Computed values

| crystal | space group | method | remark | mean electron mass [electron masses] |
|---|---|---|---|---|
| MgZnSe2 | P3m1 | PBE | - | 0.14 |
| cubic ordered AlAs0.25P0.75 | P-43m | PBE+D3(BJ) | - | 0.30 |
| Mg2CdHg2S5 | I-4m2 | PBE | - | 0.14 |
| monoclinic GaAlS3 | C2/m | PBEsol | doubtful | 0.47 |
| rhombohedral CdI2 | R3m | PBE+D3(BJ) | - | 0.78 |
| In2Ga2S3Se | Pm | PBE+D3(BJ) | - | 0.25 |
| rhombohedral NiSnBr6 | R3 | PW91 | - | 2.50 |
| ilmenite ZnSnO3 | - | PBE | - | 0.20 |
| cubic Rb2KScH6 | Fm-3m | PBEsol | - | 0.77 |
| MgCd2Se2S | P21 | r²SCAN | - | 0.17 |
| triclinic ordered In0.5Al1.5BN3 | P1 | LDA | doubtful: the cells may differ in a second way, such as a distortion that only some of them made, so their differences needn't come from the stated change | 1.02 |
| rhombohedral KRbSn2O3 | R-3m | r2SCAN+D3(BJ) | - | 0.26 |
| B2 CsCl | - | PBEsol | - | 0.45 |
| orthorhombic In2AlP2Sb | Imm2 | r²SCAN | - | 0.11 |
| SrCdSbF | P4/nmm | PBEsol | - | 0.20 |
| SrSiN2 | Cmce | revPBE+D3(BJ) | - | 0.44 |